tetragonal MnHfN₂ (I4₁/amd) by r²SCAN => formation energy per atom -1.3 eV/atom
C12H8CoN2O6 (C2/c) by r2SCAN+rVV10 => E_hull 314 meV/atom, cohesive energy of the solid 5.25 eV/atom, crystal density 1.97 g/cm^3
monoclinic RbLiTlCl₃ (P2₁/m) by r2SCAN+rVV10 => CBM effective mass 1.00 m_e
monoclinic Ta₂NbTe₆ (C2/m) by r2SCAN+rVV10 => orbital-resolved DOS at EF for Ta 5d (eV⁻¹ per Ta atom) 0.51, orbital-resolved DOS at EF for Nb 4d (eV⁻¹ per Nb atom) 0.91, orbital-resolved DOS at EF for Te 5s (eV⁻¹ per Te atom) 0.010, orbital-resolved DOS at EF for Te 5p (eV⁻¹ per Te atom) 0.19
hexagonal ScMn₃Ge₂ (P6₃/mmc) by r²SCAN (remark: metallic, and in good metals electrons carry most of the heat) => K/G 2.81, longitudinal sound velocity 4.60 km/s, transverse elastic wave velocity vt 2.26 km/s, mean sound speed 2.54 km/s, TD 298 K, lower limit of lattice thermal conductivity 0.79 W/m-K
monoclinic K₂FeCl₄ (P2₁) by r2SCAN+U+rVV10 => mean atoms-in-molecules (AIM) basin volume for K 21.2 Å^3, mean atoms-in-molecules (AIM) basin volume for Fe 13.1 Å^3, mean atoms-in-molecules (AIM) basin volume for Cl 35.2 Å^3
trigonal SrBr₂·6H₂O (P321) by r2SCAN with spin–orbit coupling => energy separation of the spin-split valence bands 2 meV, spin splitting ΔCB 0.00 meV
Ag4In2Al (Cm) by r²SCAN => plasma energy 6.98 eV, rms band velocity at the Fermi level 11.0 ×10⁵ m/s, product of resistivity and mean free path 11.8 ×10⁻¹⁶ Ω m², minimum unscreened plasma frequency 6.52 eV, ħω_p (max) 7.31 eV, resistivity–mean free path product along the best axis 10.3 ×10⁻¹⁶ Ω m²